Calculated properties

CuAlSnTe4 in I-4
functional: PBEsol
volume: 30 Å³/atom